Simulation summary

## the reaction CH3* → CH2* + H* on Ru(0001)
optB88-vdW//rev-vdW-DF2 results
remark: not checked against measurements
reaction energy (each species adsorbed separately): -0.13 eV

## bare Mo(110), reaction MoCl5 → MoCl4* + Cl* at a full inhibitor layer of (dimethylamino)trimethylsilane (bound by SiMe3(NMe2) → SiC5H14N* + ½ H2; 2.0 per nm²), less one molecule per cell,, 1.54 nm² cell
rev-vdW-DF2//r2SCAN+rVV10 results
remark: not checked against measurements
reaction energy (from the separated reactants to the adsorbed products): -6.86 eV